Calculated properties

According to HSE06 on r²SCAN geometries, Si (space group No. 227) (constant hydrostatic P = −2 GPa, tension ∥ [111], other σ$_{ij}$ relaxed, σ and ε referenced to the state under P alone) (remark: on a coarse k-mesh that may miss the band edges) has a bandgap at the r2SCAN peak stress of 0.00 eV.